| formula | symmetry | case | method | remark | result | measured |
|---|---|---|---|---|---|---|
| ZnNiBi₂ | No. 164 | - | MACE-MPA-0 (machine-learned potential) | - | lowest Γ-point phonon frequency excluding acoustic modes (imaginary reported as negative) 70.98 1/cm | - |
| Fe₃Al | No. 225 | - | PBE | doubtful | polycrystalline shear modulus in the Voigt-Reuss-Hill approximation 59.59 GPa; Hill-averaged Young's modulus 159.9 GPa; C11 185.8 GPa; Poisson's ratio ν_H in the Hill approximation 0.342 | Young's modulus 141 GPa, C11 171 GPa (298 K) |
| Ga₄C | No. 166 | biaxial ε_∥ = +0.5%, (0001) plane | MACE-MPA-0 (machine-learned potential) | - | mean atomic volume 19.6 A^3/atom | - |
| CdHgSe₂ | No. 115 | - | PBE | - | lowest Γ-point phonon frequency excluding acoustic modes (imaginary reported as negative) 29.16 1/cm | - |
| In₂PAs | No. 115 | (001) plane strained biaxially by +2.25%, remaining dimensions unchanged | GFN1-xTB (tight binding) | - | lowest Γ-point phonon frequency excluding acoustic modes (imaginary reported as negative) 46.89 1/cm | - |
| GaSe | P63/mmc | - | MS2 | - | theoretical bandgap energy 0.00 eV | GaSe (phase not stated): band gap 2.02 eV |
| Zn₃O₂Se | No. 44 | - | MACE-MPA-0 (machine-learned potential) | - | mean atomic volume 15.3 A^3/atom | - |
| ZrTa₇C₈ | No. 10 | 2.5 GPa | PBEsol | - | mean atomic volume 11.1 A^3/atom | - |
| α-WO₃ | No. 129 | biaxial ε_∥ = +1.5%, (001) plane | PBEsol | - | theoretical direct gap E_g,dir 0.507 eV | unstrained WO3 (P21/c): smallest direct gap 3.5 eV (direct optical gap, photoelectrochemical) |
| TaVN₂ | No. 44 | - | PW91 | - | ΔE_f -1.40 eV per atom | - |
| ZrSeTe | - | sheet, +1% biaxial strain in its plane | PBEsol | doubtful | near-Fermi-level density of states (DOS, window half-width ≈ 0.2 eV) 0.188 states/eV per atom | - |
| rock-salt HgS | - | 2 GPa | PBE | - | lattice constant a 5.524 Å; ρ 9.166 g/cc; mean nearest-neighbour (NN) spacing 2.762 Å; d_min(Hg–first shell) 2.762 Å; maximum first-shell Hg–neighbour separation r_max 2.762 Å; relative volume change -2.745 % | HgS (cinnabar, P3121) at ambient pressure: density 8.1 g/cm³ |